r2SCAN predicts that Y2Pd2Al [Immm] has a bulk resistivity at room temperature of 28 micro-ohm cm. PBEsol gives VMo2C2 [R-3m] a bulk resistivity at room temperature of 25 micro-ohm cm. r2SCAN predicts that RuZn5 [P-62m] has a bulk resistivity at room temperature of 17 micro-ohm cm. r2SCAN gives Sc6Te2Se [C2/m] a bulk resistivity at room temperature of 82 micro-ohm cm. r2SCAN gives Y5GaS4 [I4/m] a bulk resistivity at room temperature of 26 micro-ohm cm. r2SCAN predicts that La3Au4Si4 [Immm] has a bulk resistivity at room temperature of 51 micro-ohm cm. PBEsol predicts that Hf6C [R-3] has a bulk resistivity at room temperature of 81 micro-ohm cm. r2SCAN gives Pd5InTe [P4/mmm] a bulk resistivity at room temperature of 26 micro-ohm cm. r2SCAN gives Ni3Si4 [R-3m] a bulk resistivity at room temperature of 11 micro-ohm cm. PBEsol predicts that Nb3Ge2 [P4/mbm] has a bulk resistivity at room temperature of 56 micro-ohm cm. r2SCAN gives CuAl2Se4 [I-42m] a bulk resistivity at room temperature of 55 micro-ohm cm. r2SCAN gives HfIrCu [Pnma] a bulk resistivity at room temperature of 31 micro-ohm cm. PBEsol gives NdCd6 [P4/mmm] a bulk resistivity at room temperature of 49 micro-ohm cm. r2SCAN gives InSb2Te4 [R-3m] a bulk resistivity at room temperature of 258 micro-ohm cm. r2SCAN gives Nb3AlC2 [P6_3/mmc] a bulk resistivity at room temperature of 59 micro-ohm cm. PBEsol predicts that WC-type VN [P-6m2] has a bulk resistivity at room temperature of 19 micro-ohm cm. Experiment gives VN (cubic (A1), Fm-3m) a resistivity of 86 μΩ cm. r2SCAN gives Zr6AgIn [Pm-3] a bulk resistivity at room temperature of 50 micro-ohm cm. PBEsol predicts that Ba3Pt7B2 [R-3m] has a bulk resistivity at room temperature of 24 micro-ohm cm. r2SCAN gives Zr2As3Se [P4mm] a bulk resistivity at room temperature of 21 micro-ohm cm. r2SCAN predicts that Sc8HfN6 [R-3] has a bulk resistivity at room temperature of 24 micro-ohm cm. r2SCAN predicts that NbGeSb [P4/nmm] has a bulk resistivity at room temperature of 38 micro-ohm cm. PBEsol gives Ti2Ge3Si [Pmma] a bulk resistivity at room temperature of 21 micro-ohm cm. r2SCAN predicts that ScNiSn [Pnma] has a bulk resistivity at room temperature of 32 micro-ohm cm. r2SCAN gives SrCdIn [C2/m] a bulk resistivity at room temperature of 33 micro-ohm cm. r2SCAN predicts that Ta2V2C3 [C2/m] has a bulk resistivity at room temperature of 26 micro-ohm cm. r2SCAN gives HfTiN [Cmmm] a bulk resistivity at room temperature of 31 micro-ohm cm. PBEsol gives Tb2Ni3Si5 [Ibam] a bulk resistivity at room temperature of 23 micro-ohm cm. r2SCAN predicts that Y2Ni3In5 [Cmc2_1] has a bulk resistivity at room temperature of 42 micro-ohm cm. PBEsol predicts that Sn2Te3 [P-3m1] has a bulk resistivity at room temperature of 36 micro-ohm cm. PBEsol gives Sc3TaN4 [Cmmm] a bulk resistivity at room temperature of 15 micro-ohm cm. r2SCAN gives β-NdIr2Si2 a bulk resistivity at room temperature of 41 micro-ohm cm. r2SCAN predicts that YAl2Si2 [P-3m1] has a bulk resistivity at room temperature of 15 micro-ohm cm.